First-principles data

Q: What does HSE06 hybrid DFT give for BaCu₂EuF₂Se₂ (P4mm) (+2% biaxial strain in the (001) plane, other dimensions held)?
A: The maximum local spin moment is 6.722 μB.

Task: estimate the WC result for CsFeI₃ (P6₃/mmc) (spins alternating (0001) planes).
Answer: maximum local spin moment 3.409 μB

Q: What does SCAN give for AlO₃Ti (Pnma)?
A: The maximum local spin moment is 0.922 μB.

Q: What does HSEsol give for CdCr₂O₆V (R3) (+1% uniaxial strain along [11-20])?
A: The maximum local spin moment is 2.613 μB.

Q: What does LDA (VWN) give for ErRbS₂ (R3̄m) (at 6 GPa)?
A: The maximum local spin moment is 2.708 μB.

Q: What does HSE06 hybrid DFT give for Fe₃N₂ (I4/mmm) (spins ferromagnetic)?
A: The maximum local spin moment is 3.562 μB.

Q: What does WC give for Cu₂MnS₃SeSi (Cm) (at 2.5 GPa)?
A: The maximum local spin moment is 4.078 μB.

Q: What does HSE06 hybrid DFT give for F₆TiY (Fm3̄m) (+0.5% biaxial strain in the (110) plane)?
A: The maximum local spin moment is 0.906 μB.

Q: What does LDA+U give for CuS2C2O6F6 (P-1)?
A: The maximum local spin moment is 0.713 μB.

Task: estimate the r²SCAN+rVV10 result for MnSe₃V (P2₁/m) (+2.25% biaxial strain in the (001) plane, other dimensions held).
Answer: maximum local spin moment 3.861 μB, strain-induced change in total energy 5.847 meV per atom and mean in-plane stress (negative in compression) 1.943 GPa

Q: What does MS2 give for As₂MnO₆ (P3̄1m) (on the lattice of MnSb2O6)?
A: The maximum local spin moment is 4.590 μB.

Q: What does r2SCAN meta-GGA give for AlO₆RuSr₂ (Fm3̄m) (-1% biaxial strain in the (001) plane) (remark: not the ground state)?
A: The maximum local spin moment is 1.959 μB, the strain-induced change in total energy is 2.792 meV per atom and the mean in-plane stress (negative in compression) is -3.697 GPa.